Calculated properties

| formula | case | method | remark | segregation energy at the most favorable segregation site, referenced to the lowest-energy bulk Ru site (negative means segregation is favorable) [eV] |
|---|---|---|---|---|
| (21-31) twin boundary in hcp ruthenium containing copper impurities | areal solute density 1.07 atoms/nm² | RPBE | the same calculation in r2SCAN missed its lab check | -0.64 |